{"compound": "Tl₆SiGeF₁₄", "space_group": "No. 65", "method": "r²SCAN", "mean atomic volume [Å^3/atom]": 17}
{"compound": "MgZrSb₂", "space_group": "No. 166", "system": "(112̄0) slab, 8.1 Å thick layer", "method": "PBE", "vacuum work function [eV]": 4.2}
{"compound": "HfZr3Al12", "space_group": "Amm2", "method": "PBE", "remark": "doubtful: it relaxed to a cell whose proportions differ from the given one's by over 8%", "heat of formation [eV/atom]": -0.5}
{"compound": "Nb2CN", "space_group": "Pmmn", "system": "(010) surface, 6.6 Å film", "method": "PBE", "vacuum work function [eV]": 3.3}
{"compound": "Zr2NbC2N", "space_group": "P-3m1", "method": "PBE", "density of states within about 0.2 eV of the Fermi energy [states/eV per atom]": 0.266}
{"compound": "Pt₂NiPdSi₄", "space_group": "No. 6", "method": "AM05", "theoretical band gap [eV]": 0.0}
{"compound": "TiPt", "system": "thin (100)-oriented layer, about 9 Å thick, with nickel in place of the outermost platinum", "method": "PBE", "density of states within about 0.2 eV of the Fermi energy [states/eV per atom]": 1.283}
{"compound": "TaNbW₁₂", "space_group": "No. 65", "method": "GFN1-xTB (tight binding)", "polycrystalline shear modulus in the Voigt-Reuss-Hill approximation [GPa]": 143.1, "polycrystalline Young's modulus (Hill) [GPa]": 370.3, "frequency of the highest optical mode at Γ in the computed cell [cm⁻¹]": 259.7, "TaW₆–NbW₆ mixing energy (I4/mmm endmembers as reference) [meV/atom]": -44.39}
{"compound": "CdZnS2", "space_group": "P3m1", "system": "Se substituting for S (next to 1 Cd and 3 Zn), 1 in 18", "method": "r²SCAN", "energy of substitution [eV]": 0.1}
{"compound": "Mg4CaZnCl12", "system": "sheet", "method": "PBE", "remark": "doubtful: it includes the strain energy of another functional's geometry", "alloy formation energy referenced to the corresponding Mg₂CaCl₆ and Mg₂ZnCl₆ sheets [meV/atom]": 1.291}
{"compound": "Au₃AsS₃", "space_group": "No. 161", "method": "PBEsol", "theoretical band gap [eV]": 1.2}
{"compound": "Hf₃ZrO₈", "space_group": "No. 121", "system": "neutral lithium interstitial defect, 24 atoms per supercell", "method": "PBE", "maximum atomic displacement in the host lattice [Å]": 0.296}
{"compound": "Pb₂BrI₃", "space_group": "No. 156", "system": "neutral bromine-on-lead antisite (next to 3 Br and 3 I), 24 atoms per supercell", "method": "PBE+D3(BJ)", "avg. 1NN radial relaxation around the defect (+ outward, − inward) [Å]": 0.266, "maximum atomic displacement in the host lattice [Å]": 1.769}
{"compound": "MnRhP₄", "space_group": "No. 10", "system": "neutral hydrogen interstitial defect, 24-site supercell, all Δμ = 0 relative to the elemental phases", "method": "PET-OMat-S (machine-learned potential)", "formation energy E_f [eV]": 0.7}
{"compound": "Si₄C₃Ge", "space_group": "No. 38", "system": "arsenic incorporated on the germanium sublattice, 1 of 4 replaced", "method": "r²SCAN", "density of states within about 0.4 eV of the Fermi energy [states/eV per atom]": 0.097}
{"compound": "calcium magnesium silicide (CaMgSi)", "space_group": "No. 62", "system": "(010) slab, 11.0 Å thick layer", "method": "PBE", "CBM depth below vacuum [eV]": 2.9}
{"compound": "CrNiTe2", "space_group": "Imm2", "system": "(010) surface, 17.1 Å film", "method": "PBE", "density of states within about 0.2 eV of the Fermi energy [states/eV per atom]": 0.696, "spin polarization near the Fermi level [%]": 16.86, "max. atomic spin moment m_s [Bohr magnetons]": 3.569}
{"compound": "NiAl3", "space_group": "C2/m", "system": "(010) surface, 6.9 Å film", "method": "r²SCAN", "density of states within about 0.2 eV of the Fermi energy [states/eV per atom]": 0.455}
{"compound": "hafnium germanate (HfGeO₄)", "space_group": "No. 88", "system": "neutral hafnium-on-germanium antisite, 24 atoms per supercell", "method": "PBE", "avg. 1NN radial relaxation around the defect (+ outward, − inward) [Å]": 0.172, "maximum atomic displacement in the host lattice [Å]": 0.177}
{"compound": "RuCo₃Ni₂", "space_group": "No. 47", "system": "(110) slab, 8.1 Å thick layer", "method": "PBEsol", "net spin moment [Bohr magnetons per atom]": 1.0}
{"compound": "Ta2Co", "space_group": "I4/mcm", "system": "(101) surface, 9.7 Å film", "method": "r²SCAN", "vacuum work function [eV]": 4.3}
{"compound": "MoReS₂Te₂", "space_group": "No. 44", "system": "neutral tellurium monovacancy (next to 1 Mo and 2 Re), 24-site supercell, all Δμ = 0 relative to the elemental phases", "method": "PBEsol", "formation energy E_f [eV]": 2.4}
{"compound": "Fe5Ni", "space_group": "R-3m", "system": "(11-20) surface, 3.9 Å film", "method": "PBE", "vacuum work function [eV]": 4.4}
{"compound": "Nb₂WMo₂", "space_group": "No. 42", "system": "(010) slab, 9.1 Å thick layer", "method": "MACE-MPA-0 (machine-learned potential)", "surface energy γ [J m⁻²]": 2.6}